DFT results

Calculations on Hf$_{5}$C$_{2}$N$_{3}$ (C2/m, No. 12) (-3% biaxial strain in the (001) plane) with PBE (remark: doubtful) yield an energy relative to the unstrained cell of 42.12 meV/atom.

Calculations on In$_{7}$PAs$_{3}$Sb$_{3}$ (Imm2, No. 44) (-1% biaxial strain in the (001) plane) with PET-OMAD-S (machine-learned potential) yield an energy relative to the unstrained cell of 1.169 meV/atom and a mean in-plane stress, positive in tension of -0.620 GPa.

Calculations on CoNiGeSi (P21/m) (+2% biaxial strain in the (010) plane) with MACE-MPA-0 (machine-learned potential) yield an energy relative to the unstrained cell of 3.842 meV/atom and a mean in-plane stress, positive in tension of 2.389 GPa.

Calculations on a sheet of MoReS4 (+0.8% biaxial strain in its plane) with PBE yield an energy relative to the unstrained cell of 1.118 meV/atom and a mean in-plane stress, positive in tension of 0.700 N/m.

With rigid-ion Morse (force field), we obtain for ordered Mg$_{0.875}$Zn$_{0.125}$O (Cmmm, No. 65) (-0.75% uniaxial strain along [100]) an energy relative to the unstrained cell of 0.438 meV/atom and a uniaxial stress, positive in tension of -1.987 GPa.

Calculations on B2NP (R3m) (-0.8% biaxial strain in the (0001) plane) with GFN1-xTB (tight binding) yield an energy relative to the unstrained cell of 1.725 meV/atom and a mean in-plane stress, positive in tension of -3.912 GPa.

With EAM (force field), we obtain for Mo6Co7 (R-3m) (+0.8% biaxial strain in the (0001) plane) an energy relative to the unstrained cell of 1.994 meV/atom and a mean in-plane stress, positive in tension of 2.890 GPa.

With bond-order (force field), we obtain for ordered Cd$_{0.5}$Zn$_{0.5}$Te (R3m, No. 160) (-3.6% biaxial strain in the (0001) plane) an energy relative to the unstrained cell of 17.46 meV/atom and a mean in-plane stress, positive in tension of -2.780 GPa.

Calculations on RbLaSn$_{2}$O$_{6}$ (P4/mmm, No. 123) (+1.5% biaxial strain in the (100) plane) with PBEsol yield an energy relative to the unstrained cell of 5.662 meV/atom and a mean in-plane stress, positive in tension of 4.575 GPa.

Calculations on ordered Sn$_{0.25}$Ge$_{0.125}$Si$_{0.625}$ (Cm, No. 8) (+2.4% uniaxial strain along [001], other dimensions held) with PBEsol yield an energy relative to the unstrained cell of 4.695 meV/atom and a uniaxial stress, positive in tension of 2.742 GPa.

Calculations on MnCo$_{7}$ (P4/mmm, No. 123) (+1% biaxial strain in the (110) plane) with MEAM (force field) yield an energy relative to the unstrained cell of 2.350 meV/atom and a mean in-plane stress, positive in tension of 3.326 GPa.

Calculations on arsenopyrite-type cobalt diantimonide (+2% biaxial strain in the (001) plane) with PET-OMat-S (machine-learned potential) yield an energy relative to the unstrained cell of 9.653 meV/atom and a mean in-plane stress, positive in tension of 3.652 GPa.

With PET-MAD-S 1.6 (machine-learned potential), we obtain for ordered Hf$_{0.5}$Zr$_{0.5}$O$_{2}$ (I4$_{1}$/a, No. 88) (+1.6% uniaxial strain along [001], other dimensions held) an energy relative to the unstrained cell of 2.742 meV/atom and a uniaxial stress, positive in tension of 4.647 GPa.

With PBEsol, we obtain for LuGaO$_{3}$ (P6$_{3}$/mmc, No. 194) (+1% biaxial strain in the (0001) plane) an energy relative to the unstrained cell of 1.505 meV/atom and a mean in-plane stress, positive in tension of 2.228 GPa.

With LDA, we obtain for Sc$_{3}$GaO$_{6}$ (R3, No. 146) (+3.6% uniaxial strain along [1-100]) an energy relative to the unstrained cell of 9.313 meV/atom and a uniaxial stress, positive in tension of 7.836 GPa.

Calculations on SnC$_{2}$O$_{6}$ (C2, No. 5) (+0.75% shear strain between [001] and [010]) with CHGNet 0.3.0 (machine-learned potential) yield an energy relative to the unstrained cell of 0.068 meV/atom and a shear stress of 0.245 GPa.

Calculations on TiTa (Cmmm) (+2.4% uniaxial strain along [100]) with EAM (force field) yield an energy relative to the unstrained cell of 2.239 meV/atom and a uniaxial stress, positive in tension of 1.732 GPa.

With CHGNet 0.3.0 (machine-learned potential), we obtain for a two-dimensional crystal of SnMoS$_{4}$ (-1% biaxial strain in its plane) an energy relative to the unstrained cell of 1.902 meV/atom and a mean in-plane stress, positive in tension of -0.914 N/m.

With PET-OMAD-S (machine-learned potential), we obtain for B2 MgAg (Pm$\bar{3}$m, No. 221) (+3% uniaxial strain along [110], other dimensions held) an energy relative to the unstrained cell of 5.585 meV/atom and a uniaxial stress, positive in tension of 3.279 GPa.

Calculations on Fe2PtNi9 (P4/mmm) (+2% biaxial strain in the (001) plane) with EAM (force field) yield an energy relative to the unstrained cell of 3.617 meV/atom and a mean in-plane stress, positive in tension of 2.338 GPa.

With MACE-MPA-0+D3(BJ) (machine-learned potential), we obtain for HfPtS$_{2}$Se$_{2}$ (P2/m, No. 10) (+1.12% shear strain between [001] and [010]) an energy relative to the unstrained cell of 0.205 meV/atom and a shear stress of 0.272 GPa.

Calculations on anatase TiO2 (I41/amd) (-1.5% uniaxial strain along [001]) with Buckingham (force field) yield an energy relative to the unstrained cell of 1.355 meV/atom and a uniaxial stress, positive in tension of -2.574 GPa.

Calculations on titanium orthosilicate (P2, No. 3) (+3% shear strain between [100] and [001]) with PBEsol yield an energy relative to the unstrained cell of 0.866 meV/atom and a shear stress of 0.594 GPa.

Calculations on tetragonal rutile tin(IV) oxide (+1.5% shear strain between [100] and [001]) with PBE yield an energy relative to the unstrained cell of 0.755 meV/atom and a shear stress of 1.271 GPa.